DFT results

Formula  Space group  Method  Maximum on-site magnetic moment [Bohr magnetons]  Saturation magnetization [T]  Energy gain of the FM state over the most stable alternative spin configuration [meV per magnetic atom]
NiCuNa2O4  No. 12  r2SCAN+U  0.98  0.00  -6